When Ge2PbSe3 (P21/m, no. 11) is calculated with PET-OMat-S (machine-learned potential), the lowest zone-center optical phonon frequency (negative if imaginary) is 26.01 1/cm.